Formula; Symmetry; Functional; Result
HfRhAs; P-62m; r²SCAN+D3(BJ)-ATM; formation enthalpy -1.0 eV atom⁻¹
Hg8Zn4Se6TeS5; Cm; GGA-PBEsol; excess enthalpy over a mechanical mixture of P3m1 Hg4Zn2Se3Te3 and P3m1 Hg4Zn2Se3S3 5.002 meV/atom